When Ag substituting for Pd in Zr3PtPd2Zn3 in P31m (1 in 6) is calculated with r²SCAN, the substitution energy is 1.52 eV.

We ran LMBJ on zirconium at the indium position (site 2 of 2) in triclinic H1 In1 Te1 in P1 (1 in 8) and found that its total spin magnetic moment of the cell is 1 Bohr magnetons and its maximum site-projected spin moment is 0.568 Bohr magnetons.

When a (110) film of SrCaMgP2 (about 8 Å thick (on the ordered crystal's own axes), with Ba for the outermost Ca) is calculated with GGA-PBEsol, the ionization potential (IP) is 2.45 eV.

When palladium at the copper position in orthorhombic Cu1 O3 Si1 in Pmma (1 in 6) is calculated with GGA-PBEsol (remark: not the ground state; doubtful: the run may have ended in a false, metastable or unconverged electronic or spin state), the total spin magnetic moment of the cell is 1.031 Bohr magnetons.

When the (010) surface of BaPdIn in C2/m (9.5 Å film) is calculated with LDA (remark: doubtful: it includes the strain energy of another functional's geometry), the γ_surf is 0.97 J/m^2.

We ran r²SCAN on Zr4C3P in R-3m and found that its D(E) averaged from about 0.2 eV below to about 0.2 eV above EF is 0.151 states/eV per atom.

When a (100) slab of ThCr2Si2-type NpFe2Ge2 (4.0 Å film) is calculated with PBEsol+SOC (remark: doubtful), the work function Φ is 4.39 eV.

When a two-dimensional structure of rhombohedral Nb1 Te8 Zr3 in R-3m (1 layer) is calculated with rVV10, the calculated band gap Eg is 0.00 eV.